Task: estimate the DFT (r2SCAN) result for BPSe3 (P213, cubic).
Answer: net magnetization 0.0 μB/atom

Q: What does DFT (r2SCAN) give for GaLiMg2 (Fm-3m, cubic)?
A: The calculated density is 2.87 g/cm^3, the cohesive energy of the solid is 2.16 eV per atom and the N(EF) is 0.222 per eV per atom.

Experimentally, CaCO3 (R-3c) has a cohesive energy of 2850 kJ/mol (standard enthalpy of atomisation). Experimentally, CaCO3 (hexagonal) has a density of 2.71 g/cm³ (single crystal).
Task: estimate the DFT (PBE) result for CaCO3 (P213).
Answer: calculated density 2.58 g/cm^3, signed distance to the hull of all other phases (positive above) 55 meV atom⁻¹ and cohesive energy of the solid 6.05 eV per atom

Task: estimate the r2SCAN+U result for CrF4Rb (C2/c, monoclinic).
Answer: calculated energy gap 3.2 eV